harmonic transition-state theory on RPBE//rev-vdW-DF2 run on reaction of adsorbed RhCl(CO)2 with adsorbed O to give adsorbed RhCl(CO) and adsorbed CO2 on Rh(211) pre-covered with 7.5 O atoms per nm², A = 1.07 nm² (remark: the layer rearranges into a higher form than its reference, and a lower one may exist; the barrier may be too high, as the path starts above the reactants' lowest state; the barrier may be too low, as DFT didn't follow the whole path; may be too fast, as any rise to the separated fragments isn't counted) finished: log10 of the forward reaction rate per site in s⁻¹ at unit coverages and 200 °C = -6.3, log10 of the forward reaction rate per site in s⁻¹ at unit coverages and 300 °C = -2.8, log10 of the forward reaction rate per site in s⁻¹ at unit coverages and 400 °C = -0.4
r2SCAN+rVV10 run on Q³ α-cristobalite SiO2(101) surface (4.9 SiOH nm⁻²), band of the bend of OH bonded to Si (the highest in wavenumber of 3 such; one mode per cell) at the reacting site before the step Hf-O-H* + TiCl4 → Hf-O-TiCl3* + HCl (earlier: HfCl4 binds at O-H and loses Cl as HCl, then H2O replaces the grafted group's Cl with OH, releasing HCl (three times)), simulation cell of 1.6 nm² (remark: such values missed their lab check in r2SCAN+rVV10) finished: harm. freq. = 1088 cm-1, harmonic wavenumber ν̃ of the deuterated analogue (D instead of H) = 809 cm-1